Calculated properties

## CdFeCoSb2P6O24 [R3]
PBE+U results
remark: doubtful: it includes the strain energy of another functional's geometry
enthalpy of mixing ΔH<sub>mix</sub> from the R-3 end members CdFe<sub>2</sub>Sb<sub>2</sub>P<sub>6</sub>O<sub>24</sub> and CdCo<sub>2</sub>Sb<sub>2</sub>P<sub>6</sub>O<sub>24</sub>: 0.011 meV per atom